## monoclinic magnesium metasilicate (MgSiO₃) in C2/m, Ga_Mg center, 1/6 substitution
SCAN results
total magnetization of the cell: 0.926 Bohr magnetons
largest atomic spin magnetic moment: 0.399 Bohr magnetons

## rhombohedral sodium thiochromite (NaCrS₂) in R3̄m, P_S center, biaxial ε_∥ = -3% on (0001), doping level 1/14
WC results
total magnetization of the cell: 20 Bohr magnetons
largest atomic spin magnetic moment: 2.956 Bohr magnetons

## tetragonal CaAg₂GeO₄ in I4̄2m, N_O center, 1/16 substitution
DFT-PBEsol results
remark: doubtful
total magnetization of the cell: 0.330 Bohr magnetons
largest atomic spin magnetic moment: 0.072 Bohr magnetons

## CdBiS2Br in C2/m, As substituting for S (4-fold site), 1 in 12
HSE03 results
total magnetization of the cell: 1 Bohr magnetons
largest atomic spin magnetic moment: 0.247 Bohr magnetons